Calculated properties

With vdW-DF2, we obtain for Si (space group C2/m) (+2% uniaxial strain along [100], other dimensions held) a theoretical lowest direct band-gap energy E_dir of 0.912 eV. In experiments on unstrained Si (Fd-3m), the smallest direct gap is 3.4 eV (298 K, at Γ).

With PBEsol, we obtain for PdRh3 (space group P4/mmm) an electrical resistivity at 300 K of 7.8 micro-ohm cm.